Calculated properties

DFT (r2SCAN) gives Zn on Al's site in GaAl3P4 (P-43m) (an ordered alloy) a zinc Bader net charge at a total defect charge of -1 of 0.66 e.
DFT (r2SCAN) predicts that interstitial Zn in Al7BN8 (Cm) (an ordered alloy) (remark: this charge state isn't settled) has a zinc Bader net charge at a total defect charge of -1 of 0.72 e and a zinc Bader net charge at a total defect charge of -2 of 0.42 e.